Relaxed structures from a DFT study of As on N's site at the perfect screw dislocation in BN (F-43m)

They can include metastable forms and reference structures, such as a clean host or a free molecule. Learned potentials proposed many of the starting structures, and made any amorphous part.

The defect in the perfect supercell (AsB288N287, charge +1, net moment 1 μB), relaxed in r2SCAN:
576
Lattice="13.2641 -12.5055 0 13.2641 12.5055 0 0 0 10.2107" pbc="T T T"
N 13.274 -10.937 0.001
B 14.746 -10.419 0.001
N 10.318 -8.855 0.001
N 14.741 -8.857 0
B 11.793 -8.334 0
B 16.212 -8.339 0.001
N 7.368 -6.773 0
N 11.79 -6.774 0
N 16.209 -6.775 0.001
B 8.842 -6.253 0
B 13.262 -6.253 0
B 17.676 -6.259 0.004
N 8.842 -4.691 0
N 13.26 -4.69 0
N 17.675 -4.693 0.003
B 5.898 -4.169 0
B 10.315 -4.17 0
B 14.729 -4.168 0
B 19.133 -4.174 0.024
N 5.899 -2.607 0
N 10.314 -2.608 0
N 14.727 -2.605 0
N 23.665 -2.6 0.033
B 2.96 -2.083 0.001
B 7.371 -2.087 0
B 11.785 -2.087 0
B 16.191 -2.081 0.004
N 2.956 -0.52 0
N 7.371 -0.524 0
N 11.787 -0.523 0
N 16.202 -0.518 0.001
N 20.607 -0.473 0.037
N 25.078 -0.512 0.005
B 0.02 0.007 0.003
B 4.428 -0.002 0
B 8.843 -0.006 0
B 13.258 -0.001 0
B 17.67 0.008 0.005
B 22.115 0.017 0.014
N 4.425 1.561 0
N 8.843 1.558 0
N 13.261 1.563 0
N 17.679 1.568 0.001
N 22.108 1.57 0.003
B 5.897 2.076 0.001
B 10.317 2.075 0
B 14.733 2.086 0
B 19.15 2.096 0.003
B 23.588 2.093 0.002
N 5.895 3.641 0
N 10.318 3.64 0.001
N 14.736 3.649 0
N 19.155 3.652 0
B 7.368 4.148 0.003
B 11.793 4.163 0
B 16.209 4.171 0
B 20.631 4.172 0
N 7.367 5.717 0.002
N 11.793 5.729 0
N 16.212 5.734 0
B 8.854 6.196 0.017
B 13.271 6.252 0
B 17.686 6.255 0
N 8.855 7.78 0.019
N 13.272 7.816 0.001
N 17.688 7.817 0
B 10.353 8.33 0.005
B 14.749 8.338 0.001
N 14.753 9.902 0.002
B 11.851 10.425 0.025
N 19.084 -2.599 0.05
B 20.494 -2.019 0.228
B 12.534 -10.418 1.277
N 12.529 -8.857 1.276
N 16.951 -8.859 1.277
B 9.58 -8.334 1.277
B 14.002 -8.336 1.277
N 9.579 -6.774 1.276
N 14 -6.774 1.276
N 18.421 -6.776 1.277
B 6.632 -6.251 1.276
B 11.052 -6.253 1.276
B 15.469 -6.254 1.277
N 6.633 -4.69 1.276
N 11.051 -4.691 1.276
N 15.466 -4.691 1.278
N 19.89 -4.691 1.281
B 8.106 -4.17 1.276
B 12.522 -4.169 1.276
B 16.93 -4.168 1.283
B 21.357 -4.175 1.303
N 3.693 -2.605 1.277
N 8.107 -2.608 1.276
N 12.521 -2.607 1.276
N 16.914 -2.603 1.29
B 5.165 -2.086 1.276
B 9.578 -2.088 1.276
B 13.989 -2.084 1.277
B 18.364 -2.078 1.306
B 22.86 -2.073 1.295
N 0.751 -0.518 1.279
N 5.163 -0.522 1.276
N 9.579 -0.525 1.276
N 13.993 -0.521 1.276
N 18.402 -0.51 1.287
N 22.847 -0.518 1.279
B 2.222 0.002 1.278
B 6.635 -0.005 1.277
B 11.051 -0.005 1.276
B 15.463 0.004 1.278
B 19.872 0.038 1.304
B 24.331 0.007 1.279
N 2.217 1.565 1.277
N 6.634 1.559 1.277
N 11.052 1.559 1.276
N 15.469 1.566 1.276
N 19.885 1.584 1.286
N 24.322 1.566 1.277
B 3.689 2.083 1.277
B 8.107 2.074 1.277
B 12.525 2.081 1.276
B 16.94 2.091 1.277
B 21.367 2.095 1.281
N 8.107 3.64 1.278
N 12.526 3.646 1.276
N 16.945 3.651 1.276
N 21.369 3.651 1.277
B 5.157 4.163 1.278
B 9.583 4.15 1.281
B 14.001 4.168 1.276
B 18.418 4.175 1.277
N 9.585 5.716 1.283
N 14.002 5.732 1.276
N 18.421 5.734 1.276
B 6.626 6.244 1.282
B 11.063 6.245 1.279
B 15.478 6.254 1.276
N 11.063 7.812 1.28
N 15.48 7.817 1.277
B 12.546 8.336 1.281
B 16.955 8.338 1.276
N 12.561 9.902 1.29
B 14.026 10.424 1.284
N 21.358 -2.6 1.354
N 13.269 -10.941 2.553
B 14.743 -10.42 2.553
N 10.317 -8.858 2.553
N 14.74 -8.858 2.553
B 11.791 -8.336 2.553
B 16.212 -8.338 2.553
N 7.368 -6.772 2.553
N 11.789 -6.775 2.553
N 16.21 -6.774 2.553
B 8.842 -6.252 2.553
B 13.261 -6.253 2.553
B 17.68 -6.254 2.554
N 8.842 -4.691 2.552
N 13.258 -4.691 2.553
N 17.677 -4.689 2.554
B 5.898 -4.168 2.552
B 10.314 -4.17 2.552
B 14.726 -4.169 2.554
B 19.145 -4.166 2.561
N 5.9 -2.606 2.552
N 10.313 -2.608 2.552
N 14.721 -2.605 2.555
N 19.14 -2.601 2.565
N 23.59 -2.604 2.557
B 2.96 -2.084 2.554
B 7.371 -2.087 2.553
B 11.784 -2.087 2.552
B 16.184 -2.081 2.559
B 20.623 -2.078 2.594
N 2.956 -0.52 2.553
N 7.371 -0.524 2.553
N 11.786 -0.523 2.552
N 16.197 -0.516 2.555
N 20.623 -0.509 2.563
N 25.062 -0.52 2.554
B 0.011 0.003 2.554
B 4.428 -0.001 2.553
B 8.843 -0.006 2.553
B 13.257 0 2.553
B 17.666 0.011 2.558
B 22.104 0.008 2.558
N 4.426 1.562 2.553
N 8.844 1.558 2.553
N 13.26 1.563 2.552
N 17.675 1.572 2.555
N 22.105 1.567 2.554
B 5.898 2.08 2.553
B 10.317 2.076 2.553
B 14.732 2.087 2.552
B 19.148 2.101 2.558
B 23.582 2.088 2.554
N 5.896 3.645 2.553
N 10.318 3.641 2.554
N 14.735 3.649 2.552
N 19.154 3.657 2.554
B 7.369 4.161 2.554
B 11.792 4.163 2.553
B 16.209 4.172 2.552
B 20.63 4.174 2.554
N 7.369 5.728 2.553
N 11.793 5.729 2.554
N 16.212 5.734 2.552
B 8.843 6.243 2.557
B 13.27 6.251 2.554
B 17.686 6.256 2.552
N 8.844 7.81 2.556
N 13.271 7.815 2.555
N 17.689 7.817 2.552
B 10.323 8.336 2.555
B 14.749 8.338 2.554
N 14.753 9.901 2.556
B 11.808 10.424 2.557
B 12.531 -10.419 3.829
N 12.528 -8.858 3.829
N 16.95 -8.858 3.829
B 9.579 -8.335 3.829
B 14.002 -8.337 3.829
N 9.579 -6.774 3.829
N 13.999 -6.774 3.829
N 18.421 -6.774 3.829
B 6.632 -6.25 3.829
B 11.052 -6.253 3.829
B 15.47 -6.253 3.829
N 6.633 -4.689 3.829
N 11.05 -4.692 3.829
N 15.467 -4.69 3.829
N 19.892 -4.69 3.829
B 8.106 -4.17 3.829
B 12.52 -4.17 3.829
B 16.934 -4.167 3.829
B 21.366 -4.17 3.829
N 3.694 -2.605 3.829
N 8.107 -2.607 3.829
N 12.518 -2.607 3.829
N 16.929 -2.602 3.829
N 21.366 -2.603 3.829
B 5.165 -2.085 3.829
B 9.578 -2.088 3.829
B 13.985 -2.084 3.829
B 18.399 -2.078 3.829
B 22.849 -2.08 3.829
N 0.745 -0.52 3.829
N 5.164 -0.522 3.829
N 9.579 -0.525 3.829
N 13.991 -0.52 3.829
N 18.408 -0.513 3.829
N 22.844 -0.519 3.829
B 2.22 0.001 3.829
B 6.636 -0.004 3.829
B 11.051 -0.005 3.829
B 15.46 0.005 3.829
B 19.883 0.016 3.829
B 24.323 0.004 3.829
N 2.216 1.564 3.829
N 6.635 1.561 3.829
N 11.053 1.559 3.829
N 15.466 1.568 3.829
N 19.888 1.575 3.829
N 24.319 1.564 3.829
B 3.688 2.083 3.829
B 8.107 2.078 3.829
B 12.525 2.082 3.829
B 16.938 2.093 3.829
B 21.366 2.092 3.829
N 8.107 3.644 3.829
N 12.527 3.646 3.829
N 16.944 3.654 3.829
N 21.368 3.65 3.829
B 5.158 4.165 3.829
B 9.581 4.16 3.829
B 14.001 4.168 3.829
B 18.417 4.178 3.829
N 9.581 5.727 3.829
N 14.003 5.731 3.829
N 18.421 5.736 3.829
B 6.628 6.249 3.829
B 11.058 6.249 3.829
B 15.478 6.254 3.829
N 11.057 7.815 3.829
N 15.481 7.816 3.829
B 12.537 8.337 3.829
B 16.955 8.338 3.829
N 12.538 9.901 3.829
B 14.016 10.423 3.829
N 13.269 -10.941 5.105
B 14.743 -10.42 5.105
N 10.317 -8.858 5.105
N 14.74 -8.858 5.105
B 11.791 -8.336 5.105
B 16.212 -8.338 5.104
N 7.368 -6.772 5.105
N 11.789 -6.775 5.105
N 16.21 -6.774 5.105
B 8.842 -6.252 5.105
B 13.261 -6.253 5.105
B 17.68 -6.255 5.103
N 8.842 -4.691 5.105
N 13.258 -4.691 5.105
N 17.677 -4.689 5.103
B 5.898 -4.168 5.105
B 10.314 -4.17 5.105
B 14.726 -4.169 5.104
B 19.145 -4.166 5.096
N 5.9 -2.606 5.105
N 10.313 -2.608 5.105
N 14.721 -2.605 5.102
N 19.14 -2.602 5.093
N 23.59 -2.604 5.101
B 2.96 -2.084 5.103
B 7.371 -2.087 5.105
B 11.784 -2.087 5.105
B 16.184 -2.081 5.098
B 20.623 -2.078 5.064
N 2.956 -0.52 5.104
N 7.371 -0.524 5.105
N 11.786 -0.523 5.105
N 16.197 -0.516 5.102
N 20.623 -0.509 5.095
N 25.062 -0.52 5.104
B 0.011 0.003 5.104
B 4.428 -0.001 5.104
B 8.843 -0.006 5.105
B 13.257 0 5.105
B 17.666 0.011 5.099
B 22.104 0.008 5.1
N 4.426 1.562 5.105
N 8.844 1.558 5.104
N 13.26 1.563 5.105
N 17.675 1.572 5.103
N 22.105 1.567 5.104
B 5.898 2.08 5.104
B 10.317 2.076 5.104
B 14.732 2.087 5.105
B 19.148 2.101 5.1
B 23.582 2.088 5.104
N 5.896 3.645 5.105
N 10.318 3.64 5.103
N 14.735 3.649 5.105
N 19.154 3.657 5.103
B 7.369 4.161 5.103
B 11.792 4.163 5.104
B 16.209 4.172 5.105
B 20.63 4.174 5.104
N 7.369 5.728 5.104
N 11.793 5.729 5.104
N 16.212 5.734 5.105
B 8.843 6.243 5.1
B 13.27 6.251 5.104
B 17.686 6.256 5.105
N 8.844 7.81 5.101
N 13.272 7.815 5.103
N 17.689 7.817 5.105
B 10.323 8.336 5.102
B 14.749 8.338 5.104
N 14.753 9.901 5.102
B 11.808 10.424 5.1
N 21.358 -2.601 6.304
B 12.534 -10.418 6.381
N 12.529 -8.857 6.381
N 16.951 -8.859 6.381
B 9.58 -8.334 6.381
B 14.002 -8.336 6.381
N 9.579 -6.774 6.381
N 14 -6.774 6.381
N 18.42 -6.776 6.38
B 6.632 -6.251 6.382
B 11.052 -6.253 6.381
B 15.469 -6.254 6.38
N 6.633 -4.69 6.382
N 11.051 -4.691 6.381
N 15.466 -4.691 6.38
N 19.89 -4.692 6.376
B 8.106 -4.17 6.382
B 12.522 -4.169 6.381
B 16.93 -4.169 6.375
B 21.358 -4.176 6.354
N 3.693 -2.605 6.381
N 8.107 -2.608 6.382
N 12.521 -2.607 6.382
N 16.914 -2.603 6.367
B 5.165 -2.086 6.381
B 9.578 -2.088 6.382
B 13.989 -2.084 6.38
B 18.364 -2.079 6.352
B 22.86 -2.073 6.362
N 0.75 -0.518 6.379
N 5.163 -0.522 6.381
N 9.579 -0.525 6.381
N 13.993 -0.521 6.381
N 18.402 -0.51 6.371
N 22.847 -0.518 6.378
B 2.222 0.002 6.38
B 6.635 -0.005 6.381
B 11.051 -0.004 6.381
B 15.463 0.004 6.38
B 19.872 0.037 6.354
B 24.331 0.007 6.379
N 2.217 1.565 6.381
N 6.634 1.559 6.381
N 11.052 1.559 6.381
N 15.469 1.566 6.381
N 19.885 1.583 6.372
N 24.322 1.566 6.381
B 3.689 2.083 6.381
B 8.107 2.074 6.38
B 12.525 2.081 6.381
B 16.94 2.091 6.38
B 21.367 2.095 6.377
N 8.107 3.639 6.38
N 12.526 3.646 6.381
N 16.945 3.651 6.382
N 21.369 3.651 6.381
B 9.583 4.15 6.377
B 5.157 4.163 6.38
B 14.001 4.168 6.381
B 18.418 4.175 6.381
N 9.585 5.716 6.374
N 14.002 5.732 6.381
N 18.421 5.734 6.382
B 6.626 6.243 6.375
B 11.063 6.245 6.378
B 15.478 6.254 6.381
N 11.063 7.811 6.378
N 15.48 7.817 6.381
B 12.546 8.336 6.376
B 16.955 8.338 6.381
N 12.561 9.902 6.368
B 14.026 10.424 6.374
B 20.493 -2.021 7.429
B 19.133 -4.175 7.633
N 19.084 -2.6 7.607
N 23.665 -2.601 7.625
N 20.608 -0.474 7.622
B 22.116 0.017 7.644
B 8.854 6.196 7.64
N 8.856 7.779 7.638
B 11.851 10.425 7.633
N 13.274 -10.937 7.657
B 14.746 -10.419 7.657
N 10.318 -8.855 7.657
N 14.741 -8.857 7.657
B 11.793 -8.334 7.657
B 16.212 -8.339 7.657
N 7.368 -6.774 7.658
N 11.79 -6.774 7.658
N 16.209 -6.775 7.657
B 8.842 -6.253 7.658
B 13.262 -6.253 7.657
B 17.676 -6.259 7.654
N 8.842 -4.691 7.658
N 13.26 -4.69 7.658
N 17.675 -4.693 7.654
B 5.898 -4.169 7.658
B 10.315 -4.17 7.658
B 14.729 -4.168 7.657
N 5.899 -2.607 7.658
N 10.314 -2.608 7.658
N 14.727 -2.605 7.657
B 2.96 -2.083 7.657
B 7.371 -2.087 7.658
B 11.785 -2.087 7.658
B 16.191 -2.081 7.654
N 2.956 -0.52 7.657
N 7.371 -0.524 7.658
N 11.787 -0.523 7.658
N 16.202 -0.518 7.657
N 25.077 -0.512 7.653
B 0.02 0.007 7.655
B 4.428 -0.002 7.657
B 8.843 -0.006 7.658
B 13.258 -0.001 7.658
B 17.67 0.008 7.653
N 4.425 1.561 7.657
N 8.843 1.558 7.657
N 13.261 1.563 7.658
N 17.679 1.568 7.657
N 22.108 1.569 7.655
B 5.897 2.076 7.657
B 10.317 2.075 7.657
B 14.733 2.086 7.658
B 19.15 2.095 7.655
B 23.588 2.093 7.656
N 5.895 3.64 7.657
N 10.318 3.64 7.657
N 14.736 3.649 7.658
N 19.156 3.652 7.658
B 7.368 4.148 7.654
B 11.793 4.163 7.657
B 16.209 4.171 7.658
B 20.631 4.172 7.657
N 7.367 5.717 7.655
N 11.793 5.729 7.657
N 16.212 5.734 7.658
B 13.271 6.252 7.657
B 17.686 6.255 7.658
N 13.273 7.816 7.656
N 17.688 7.817 7.658
B 10.353 8.33 7.652
B 14.749 8.338 7.657
N 14.753 9.902 7.656
B 12.542 -10.409 8.934
N 12.533 -8.852 8.934
N 16.949 -8.862 8.934
B 9.58 -8.334 8.934
B 14.005 -8.334 8.934
N 9.579 -6.774 8.934
N 14.001 -6.773 8.934
N 18.412 -6.788 8.934
B 6.632 -6.252 8.934
B 11.053 -6.253 8.934
B 15.471 -6.253 8.934
N 6.633 -4.69 8.934
N 11.052 -4.691 8.934
N 15.47 -4.689 8.934
N 19.87 -4.725 8.934
B 21.37 -4.482 8.933
B 8.106 -4.17 8.934
B 12.523 -4.169 8.934
B 16.936 -4.168 8.934
N 3.692 -2.605 8.934
N 8.107 -2.608 8.934
N 12.522 -2.607 8.934
N 16.932 -2.604 8.934
As 21.37 -2.57 8.935
B 5.164 -2.086 8.934
B 9.578 -2.088 8.934
B 13.99 -2.084 8.934
B 18.388 -2.073 8.934
B 23.116 -2.022 8.934
N 0.751 -0.518 8.934
N 5.163 -0.523 8.934
N 9.579 -0.525 8.934
N 13.995 -0.521 8.934
N 18.411 -0.517 8.934
N 22.89 -0.474 8.934
B 2.222 0.001 8.934
B 6.635 -0.006 8.934
B 11.051 -0.005 8.934
B 15.465 0.003 8.934
B 19.874 0.018 8.935
B 24.359 0.034 8.934
N 2.217 1.564 8.934
N 6.634 1.558 8.934
N 11.053 1.559 8.934
N 15.47 1.565 8.934
N 19.89 1.571 8.934
N 24.334 1.581 8.934
B 3.688 2.08 8.934
B 8.107 2.073 8.934
B 12.526 2.081 8.934
B 16.942 2.089 8.934
B 21.368 2.09 8.934
N 8.107 3.639 8.934
N 12.526 3.646 8.934
N 21.369 3.648 8.934
N 16.945 3.65 8.934
B 9.584 4.147 8.934
B 5.153 4.152 8.934
B 14.001 4.168 8.934
B 18.419 4.174 8.934
N 9.584 5.716 8.934
N 14.002 5.732 8.934
N 18.422 5.734 8.934
B 6.61 6.197 8.934
B 11.064 6.243 8.934
B 15.478 6.254 8.934
N 11.065 7.814 8.934
N 15.48 7.817 8.934
B 12.549 8.339 8.934
B 16.955 8.338 8.934
N 12.557 9.902 8.934
B 14.025 10.424 8.934
